Compound	Space group	System	Method	Average nearest-neighbor outward relaxation at the defect site [Å]	Maximum change in position of a host atom [Å]
NaPd3O4	Pm-3n, No. 223	neutral Na-on-Pd antisite defect (Na_Pd), 32-atom cell	r2SCAN meta-GGA	0.112	0.112
SrCaGe	Pnma, No. 62	neutral Ge vacancy defect (Vac_Ge), 24-atom cell	DFT (PBE)	0.048	0.150
NiFe	R-3m	neutral Fe vacancy, 32-atom cell	DFT (PBE)	-0.036	0.044
proustite (Ag3AsS3)	-	neutral Ag vacancy defect (Vac_Ag), 28-atom cell	DFT (PBEsol)	-0.117	1.385
Re2MoO9	Cmmm	neutral O vacancy (site 4 of 4), 24-atom cell	DFT (PBE)	0.104	0.104
ordered Hg0.5Cd0.5Se0.5Te0.5	R3m, No. 160	neutral Hg-on-Se antisite defect (Hg_Se), 28-atom cell	DFT (PBE)	0.297	0.643
ordered Mg0.5Zn0.5O	P3m1, No. 156	neutral Mg-on-Zn antisite defect (Mg_Zn), 36-atom cell	DFT (PBEsol)	-0.010	0.033
ordered In0.75Ga0.25Se0.75S0.25	P3m1, No. 156	neutral Se vacancy defect (Vac_Se) (site 2 of 3), 32-atom cell	PBE+D3(BJ)	-0.112	0.112